Computed values

At the PBE level, Ba2SrTi3O9 in P4mm (+1.5% biaxial strain in the (100) plane) shows a volume per atom of 13.4 A^3/atom.

At the r2SCAN+D3(BJ) level, Ge2CO2 in I-4m2 (+1% biaxial strain in the (001) plane, other dimensions held) shows a strain energy per atom of 2.437 meV per atom and a mean in-plane stress (negative in compression) of 3.553 GPa.

According to r2SCAN, Lu2BeP2S in P-6m2 has a volume per atom of 23.6 A^3/atom.

At the PBEsol level, Zr3GeO8 in Pmmm shows a computed direct gap Eg,dir of 1.352 eV.